Simulation summary

MgWPd6 [P4/mmm], neutral Mg-on-W antisite, 32-atom cell
functional: r²SCAN
mean radial displacement of the defect's first coordination shell (positive outward): 0.048 Å
maximum host-atom displacement: 0.050 Å